Calculated properties

compound, space group, case, method, remark, result
VCo3Si5, I-4m2, "Pd substituting for Co (next to 8 Si), 1 in 12", DFT-PBEsol, -, substitution energy E_sub 0.40 eV
Sc₅S₂ (001) surface, #15, 9.3 Å thin film, HSE12s, -, density of states N(E) averaged over approximately EF ± 0.2 eV 0.915 states/eV per atom
MgRuAs, #189, -, DFT-PBEsol, -, C33 167.5 GPa; C44 59.65 GPa; Poisson's ratio (Hill) 0.321; polycrystalline longitudinal sound velocity 5.570 km s⁻¹; transverse acoustic velocity vT in polycrystalline form 2.859 km s⁻¹; ΘD (elastic) 383.3 K
ScFe₄P₂, #136, -, DFT-r2SCAN, -, net spin moment 1.43 μ_B/atom
Ba2CrO3F, P4/nmm, "(100) surface, 3.9 Å film", DFT-HSE06, -, electron affinity χ 1.13 eV
Ca₂Ir₄ZnP₃, #115, "neutral vacancy on the phosphorus sublattice (V_P) (5-fold site), 30-atom supercell, referenced to the pure elements", DFT-r2SCAN, -, E_f 3.06 eV
BaPt₂In (101̄0) surface, #194, 8.0 Å thin film, DFT-HSE06, -, calculated energy gap 0.00 eV
K₂NiF₆ (110) surface, #225, 5.7 Å thin film, r²SCAN+rVV10, -, surface formation energy 0.33 J/m^2
4Hc-TaSe2, P63mc, "Na substituting for Ta (site 1 of 2), 1 in 12", PET-OMat-S (machine-learned potential), doubtful: it includes the strain energy of another functional's geometry, substitution energy E_sub 1.94 eV
Ca₄Mg₂Co₃Rh, #5, -, DFT-HSE06, doubtful, average volume per atom 23.4 Å3/atom
Y₆In₂NO, #225, "neutral vacancy on the oxygen sublattice (V_O), 40-atom simulation cell", DFT (LDA), -, density of states N(E) averaged over approximately EF ± 0.4 eV 0.544 states/eV per atom
Ta₆SnAu, #200, -, DFT-HSE06, -, calculated energy gap 0.00 eV
Ag₂HgGeTe₄, #82, "neutral vacancy on the silver sublattice (V_Ag) (site 2 of 2), 32-atom supercell, referenced to the pure elements", DFT-HSE06, -, E_f 1.12 eV
CaCu₄Si₃, #123, "neutral vacancy on the calcium sublattice (V_Ca), 32-atom simulation cell", EV93, -, density of states N(E) averaged over approximately EF ± 0.4 eV 0.401 states/eV per atom
Pt₅ZnAs, #123, "neutral zinc-on-arsenic antisite defect (Zn_As), 28-atom simulation cell", r²SCAN+D3(BJ)+SOC, -, density of states N(E) averaged over approximately EF ± 0.4 eV 0.594 states/eV per atom
InSc₃O₆, #8, -, HSE03, -, calculated energy gap 4.93 eV